First-principles data

| Formula | System | Theory | Remark | ¹⁷O NMR quadrupolar coupling parameter C_Q [MHz] |
|---|---|---|---|---|
| low-density a-InGaZnO4 (ρ = 4.75 g/cm³) | O atom (bonded to 2 In and 1 Zn; 3.08 Å from the defect) at an O vacancy holding one H (charge +1; as H on metal; the missing O was bonded to 2 In and 1 Ga; nearest metals Ga at 1.7 Å, In at 2.0 Å, In at 2.4 Å, Ga at 3.3 Å and Zn at 3.8 Å) | LAK on r²SCAN geometries | such values missed their lab check; a learned potential made the glass | 5.01 |